Mn3Co4As in I4/mmm / r²SCAN / N_3d(EF) of Mn in states/(eV·Mn atom) 0.39 / N_3d(EF) of Co in states/(eV·Co atom) 0.37 / N_4s(EF) of As in states/(eV·As atom) 0.045 / N_4p(EF) of As in states/(eV·As atom) 0.10
BaIr4Si4 in I4/m / r²SCAN / N_5d(EF) of Ba in states/(eV·Ba atom) 0.33 / N_5d(EF) of Ir in states/(eV·Ir atom) 0.49 / N_3p(EF) of Si in states/(eV·Si atom) 0.17
U6Co in I4/mcm / r²SCAN / N_6d(EF) of U in states/(eV·U atom) 0.30 / N_5f(EF) of U in states/(eV·U atom) 1.43 / N_3d(EF) of Co in states/(eV·Co atom) 0.55
LaY2In in Imm2 / r²SCAN / N_5d(EF) of La in states/(eV·La atom) 0.82 / N_4f(EF) of La in states/(eV·La atom) 0.11 / N_4d(EF) of Y in states/(eV·Y atom) 0.88 / N_5s(EF) of In in states/(eV·In atom) 0.012 / N_5p(EF) of In in states/(eV·In atom) 0.38